DFT results

Calculations on a B-on-N antisite in cubic boron nitride (charge +1, spin 1/2, about Cs symmetry, nucleus: N with 4 B at 1.52 to 1.58 Å, 2.64 Å from the atom with the most spin, mean of 2 alike) with HSE06 (remark: the ground state is unsure; the sign means little, as η is near 1) yield an e²Qq/h (¹⁴N) of 0.25 MHz and a quadrupole asymmetry parameter of 0.91.
With r2SCAN on HSE06 geometries, we obtain for a complex of a substitutional B impurity at the Al site and a substitutional Zr impurity at the Al site in wurtzite aluminum nitride [#186] (charge -1, spin 1, about Cs symmetry, nucleus: N with 4 Al at 1.87 to 1.91 Å, 3.74 Å from the atom with the most spin, mean of 2 alike) (remark: sensitive to the k-mesh) an e²Qq/h (¹⁴N) of 0.30 MHz and a Voronoi spin population of the atom of 0.048 electrons.
With DD-PBE0 on HSE06 geometries, we obtain for a complex of a substitutional N impurity at the O site and a substitutional N impurity at the O site in A-lanthana (charge +2, spin 1, on the O site with 6 La at a mean 2.73 Å and the O site with 4 La at a mean 2.39 Å, about Cs symmetry, nucleus: N with 1 N at 1.26 Å and 3 La at 2.46 to 2.61 Å, part of the defect, 1.26 Å from the atom with the most spin) (remark: the sign means little, as η is near 1) an e²Qq/h (¹⁴N) of -0.51 MHz.
With DD-PBE0 on HSE06 geometries, we obtain for N on O's site next to Si on Zr's site in monoclinic ZrO2 [P21/c] (charge +2, spin 1/2, on the O site with 3 Zr at a mean 2.09 Å, about C1 symmetry, nucleus: N with 1 O at 1.36 Å, 1 Si at 1.84 Å and 1 Zr at 2.24 Å, part of the defect and with the most spin) (remark: the sign means little, as η is near 1) an e²Qq/h (¹⁴N) of -5.03 MHz.